monoclinic HfO2, substitutional Au impurity at the Hf site (Au_Hf), total magnetic moment 0 μB for q = -3 and 1 μB for q = -4 by HISS (remark: it has rearranged away from the named sites; one charge is never the lowest (negative U)) => generalized coordinate change ΔQ, charge states -3/-4 7.09 amu^½ Å, maximum ionic displacement between the -3 and -4 charge states 0.56 Å